Computed values

3C-silicon carbide [F-43m], silicon-site palladium, charge state +2, free-carrier scattering neglected, defect concentration 1 × 10²⁰ cm⁻³
functional: r²SCAN + T-matrix and Boltzmann transport
remark: this method missed its lab check on dopants that give free carriers; may not be converged in the phonon mesh
lattice thermal conductivity at 300 K with defect scattering from the mass difference only: 220 W/mK